Task: estimate the r2SCAN result for substitutional Mn on Al sites at the Σ5 (310)[001] STGB in L1₂ Al$_{3}$Sc (0.95 solute atoms per nm²) (remark: not checked against measurements).
Answer: segregation energy from the same sort of site in bulk Al3Sc (negative if bound) (most stable site) -1.12 eV